{"compound": "amorphous HfOF2", "system": "reaction Hf(CO)* + 4 F* → Hf vacancy + HfF4(CO)(g) at a top Hf atom (originally bonded to 6 F), 1.39 nm² supercell", "method": "r2SCAN+rVV10", "remark": "not checked against measurements; a state may be metastable; one site of one small amorphous model", "ΔE_des of the etch product [eV]": 3.14}
{"compound": "SnF4 (001)", "system": "reaction SnBr4* → Sn vacancy + SnBr4(g) at a top Sn atom (originally bonded to 6 F), 1.65 nm² supercell", "method": "rev-vdW-DF2//r2SCAN+rVV10", "remark": "not checked against measurements; a state may be metastable", "ΔE_des of the etch product [eV]": 1.38}
{"compound": "amorphous HfF4", "system": "reaction Hf(Me2amd)3* + F* → Hf vacancy + HfF(Me2amd)3(g) (Me2amd = N,N'-dimethylacetamidinate) at a top Hf atom (originally bonded to 6 F), 1.39 nm² supercell", "method": "RPBE//r2SCAN+rVV10", "remark": "not checked against measurements; a state may be metastable; one site of one small amorphous model", "ΔE_des of the etch product [eV]": -0.19}
{"compound": "(100)-oriented β-ZrF4 surface", "system": "reaction Zr(CH3COO)3* + F* → Zr vacancy + ZrF(CH3COO)3(g) at a top Zr atom (originally bonded to 6 F), 1.54 nm² supercell", "method": "RPBE//r2SCAN+rVV10", "remark": "not checked against measurements", "ΔE_des of the etch product [eV]": 0.52}
{"compound": "fluorinated m-HfO2(-111) with 18.3 F/nm²", "system": "reaction Hf(en)* + 4 F* → Hf vacancy + HfF4(en)(g) (en = ethylenediamine) at a top Hf atom (originally bonded to 6 F; already out on the surface, 6.3 Å from its lattice site), after surface restructuring, in a cell of 1.31 nm²", "method": "rev-vdW-DF2//r2SCAN+rVV10", "remark": "not checked against measurements; includes a rearrangement of the surface; the surface has many rebuilt forms, and lower ones may exist; the surface is metastable, as it has a lower form", "ΔE_des of the etch product [eV]": 2.91}
{"compound": "fluorinated rutile SnO2(110), with 9.3 F per nm²", "system": "reaction Sn(N2H4)* + 4 F* → Sn vacancy + SnF4(N2H4)(g) at a top Sn atom (originally bonded to 5 O and 1 F), 1.29 nm² cell", "method": "rev-vdW-DF2//r2SCAN+rVV10", "remark": "not checked against measurements; a state may be metastable; sensitive to the slab's thickness", "ΔE_des of the etch product [eV]": 4.52}
{"compound": "bare (111) facet of bixbyite-structured Y2O3", "system": "reaction YCl3(N2H4)* + 3 H* (on O) → Y vacancy holding 3 H + YCl3(N2H4)(g) at a top Y atom (originally bonded to 5 O), 1.94 nm² supercell", "method": "RPBE//r2SCAN+rVV10", "remark": "not checked against measurements; a state may be metastable", "ΔE_des of the etch product [eV]": 3.61}
{"compound": "CuCl2 (001)", "system": "reaction Cu(CNCH3)* + 2 Cl* → Cu vacancy + CuCl2(CNCH3)(g) at a top Cu atom (originally bonded to 4 Cl), 1.67 nm² supercell", "method": "rev-vdW-DF2//r2SCAN+rVV10", "remark": "not checked against measurements; a lower magnetic state may exist; a structure isn't fully relaxed; another spin state is close in energy; includes a change of distant moments; its electronic state is in doubt", "ΔE_des of the etch product [eV]": 2.80}
{"compound": "FeCl2(10-14)", "system": "reaction Fe(CH3CN)2* + 2 Cl* → Fe vacancy + FeCl2(CH3CN)2(g) at a top Fe atom (originally bonded to 5 Cl), 1.50 nm² cell", "method": "r2SCAN+rVV10", "remark": "not checked against measurements; includes a rearrangement of the surface; the vacancy's form may be peculiar to r2SCAN+rVV10", "ΔE_des of the etch product [eV]": 1.82}
{"compound": "MnCl2 (10-14)", "system": "reaction Mn(CF3COO)2* → Mn vacancy + Mn(CF3COO)2(g) at a top Mn atom (originally bonded to 5 Cl), 1.58 nm² supercell", "method": "ωB97M-V//r2SCAN+rVV10", "remark": "not checked against measurements", "ΔE_des of the etch product [eV]": 3.08}
{"compound": "delta-ZnCl2 (100)", "system": "reaction ZnI2* → Zn vacancy + ZnI2(g) at a top Zn atom (originally bonded to 4 Cl), 1.82 nm² supercell", "method": "RPBE//r2SCAN+rVV10", "remark": "not checked against measurements", "ΔE_des of the etch product [eV]": 0.90}
{"compound": "α-Al2O3(0001) slab with a fluorinated surface holding 10.2 F per nm²", "system": "reaction Al(N2H4)* + 3 F* → Al vacancy + AlF3(N2H4)(g) at a top Al atom (originally bonded to 3 F and 3 O), after surface restructuring, in a cell of 1.37 nm²", "method": "RPBE//r2SCAN+rVV10", "remark": "not checked against measurements; the surface has many rebuilt forms, and lower ones may exist", "ΔE_des of the etch product [eV]": 3.04}
{"compound": "(111)-oriented β-PbF2 surface", "system": "reaction Pb(NMe2)2* → Pb vacancy + Pb(NMe2)2(g) at a top Pb atom (originally bonded to 7 F), 1.35 nm² supercell", "method": "rev-vdW-DF2//r2SCAN+rVV10", "remark": "not checked against measurements; may include a rearrangement of the surface; the vacancy's form may be peculiar to r2SCAN+rVV10", "ΔE_des of the etch product [eV]": 1.81}
{"compound": "clean (101) surface of anatase TiO2", "system": "reaction Ti(tfac)4* + 4 H* (on O) → Ti vacancy holding 4 H + Ti(tfac)4(g) (tfac = trifluoroacetylacetonate) at a top Ti atom (originally bonded to 5 O), 1.55 nm² supercell", "method": "r2SCAN+rVV10", "remark": "not checked against measurements; a state may be metastable; crowded by its periodic images", "ΔE_des of the etch product [eV]": 3.41}
{"compound": "CuBr (110)", "system": "reaction Cu(py)2* + Br* → Cu vacancy + CuBr(py)2(g) (py = pyridine) at a top Cu atom (originally bonded to 3 Br), 1.78 nm² supercell", "method": "RPBE//r2SCAN+rVV10", "remark": "not checked against measurements; the whole slab distorted, so it may not be the real surface", "ΔE_des of the etch product [eV]": -0.24}
{"compound": "fluorinated monoclinic ZrO2(-111), with 18.0 F per nm²", "system": "reaction Zr(THF)2* + 4 F* → Zr vacancy + ZrF4(THF)2(g) at a top Zr atom (originally bonded to 6 F; already out on the surface, 6.4 Å from its lattice site), in a rebuilt form of the surface, 1.33 nm² cell", "method": "r2SCAN+rVV10", "remark": "not checked against measurements; the last uptake includes an O atom's return to its site; the surface has many rebuilt forms, and lower ones may exist; the surface is metastable, as it has a lower form", "ΔE_des of the etch product [eV]": 3.88}
{"compound": "MgF2(110)", "system": "reaction Mg(dmae)* + F* → Mg vacancy + MgF(dmae)(g) (dmae = 2-dimethylaminoethoxide) at a top Mg atom (originally bonded to 5 F), 1.58 nm² cell", "method": "HSE06-D3(BJ)//r2SCAN+rVV10", "remark": "not checked against measurements", "ΔE_des of the etch product [eV]": 6.36}
{"compound": "GaF3(01-12) (5-fold-coordinated site)", "system": "reaction Ga(NMe3)2* + 3 F* → Ga vacancy + GaF3(NMe3)2(g) at a top Ga atom (originally bonded to 5 F), 2.01 nm² supercell", "method": "RPBE//r2SCAN+rVV10", "remark": "not checked against measurements; a state may be metastable", "ΔE_des of the etch product [eV]": 0.29}
{"compound": "six-coordinate site of α-AlF3(01-12)", "system": "reaction Al(HCOO)2* + F* → Al vacancy + AlF(HCOO)2(g) at a top Al atom (originally bonded to 6 F), 1.92 nm² supercell", "method": "ωB97M-V//r2SCAN+rVV10", "remark": "not checked against measurements; a state may be metastable", "ΔE_des of the etch product [eV]": 6.69}